compound  symmetry  system  lab value  functional  result
Rb2PdPtO4  Amm2  +2.4% biaxial strain in the (100) plane  -  r²SCAN+rVV10  DOS near E$_F$ (about ±0.2 eV) 0.760 states/eV per atom
ZrS (zirconium monosulfide)  P4/nmm  -1.5% biaxial strain in the (110) plane  -  DFT (LDA)  DOS near E$_F$ (about ±0.2 eV) 0.687 states/eV per atom; Fermi-surface average of v$_F$ 4.689 10⁵ m/s
Nb$_4$Ru$_2$Mo$_3$  P$\bar{3}$m1  -  -  DFT (LDA)  DOS near E$_F$ (about ±0.2 eV) 0.674 states/eV per atom
YLuAu$_6$  Pmm2  +0.75% uniaxial strain along [001]  -  DFT-HSE06  DOS near E$_F$ (about ±0.2 eV) 0.291 states/eV per atom; energy relative to the unstrained structure 0.434 meV/atom; uniaxial stress (tension positive) 0.814 GPa
Ba2Cu2AsSbF2  P4mm  -  -  v2-sregTM  DOS near E$_F$ (about ±0.2 eV) 0.362 states/eV per atom
Ca$_3$BiO$_6$  R$\bar{3}$  on the lattice of Sr3BiO6  -  OFR2  DOS near E$_F$ (about ±0.2 eV) 1.489 states/eV per atom
Lu4AsTe3  Cmmm  on the lattice of Sc4AsTe3  -  DFT-PBEsol  DOS near E$_F$ (about ±0.2 eV) 0.344 states/eV per atom
YScGa$_6$  P4/mmm  -  -  DFT (LDA)  DOS near E$_F$ (about ±0.2 eV) 0.401 states/eV per atom
MnFe$_3$Al$_2$  Cmmm  -  -  vdW-DF2  DOS near E$_F$ (about ±0.2 eV) 1.006 states/eV per atom; spin polarization near the Fermi level 39.32 %; largest atomic spin magnetic moment 1.506 Bohr magnetons
L12 Cu$_3$Al  -  -  Cu3Al (bcc, Im-3m): Young's modulus 81.4 GPa (polycrystal, 873 K)  DFT-PBEsol  DOS near E$_F$ (about ±0.2 eV) 0.296 states/eV per atom; Fermi-surface average of v$_F$ 10.61 10⁵ m/s; polycrystalline shear modulus in the Voigt-Reuss-Hill approximation 53.15 GPa; Young's modulus E in the Hill approximation 142.6 GPa; elastic constant C$_{11}$ 178.5 GPa; elastic constant C$_{12}$ 135.8 GPa
HfTa$_2$VC$_3$  R3m  -  -  DFT-r2SCAN  DOS near E$_F$ (about ±0.2 eV) 0.629 states/eV per atom
La$_2$NiLiGe$_4$  Amm2  -  -  mBEEF  DOS near E$_F$ (about ±0.2 eV) 0.319 states/eV per atom
Mn$_2$CrGeS$_6$  R3  -  -  r²SCAN+rVV10  DOS near E$_F$ (about ±0.2 eV) 0.276 states/eV per atom; spin polarization near the Fermi level 41.19 %; largest atomic spin magnetic moment 3.892 Bohr magnetons
Mo$_3$Co$_3$Ni$_2$  Pmm2  -  -  DFT-r2SCAN  DOS near E$_F$ (about ±0.2 eV) 0.772 states/eV per atom; spin polarization near the Fermi level -25.83 %; largest atomic spin magnetic moment 1.960 Bohr magnetons
WSb$_2$  I4/mcm  -  -  LDA (VWN)  DOS near E$_F$ (about ±0.2 eV) 0.693 states/eV per atom
Mn$_2$S$_3$ (manganese(III) sulfide)  R$\bar{3}$c  -  -  v2-sregTM  DOS near E$_F$ (about ±0.2 eV) 0.475 states/eV per atom; largest atomic spin magnetic moment 2.334 Bohr magnetons